First-principles data

- free-standing (110) slab of tetragonal (P42/nmc) Hf0.5Zr0.5O2 with 6 cation layers, indexed on a 3.6 × 3.6 × 5.2 Å cell, Hf and Zr in alternate planes, at +1.5% biaxial strain, bare, held to its symmetry: one-shot HSE06 on r2SCAN+rVV10 orbitals and geometries (remark: not checked against measurements) energy of the equally strained crystal that it was cut from relative to the bulk monoclinic (P21/c) phase without strain 145.6 meV per cation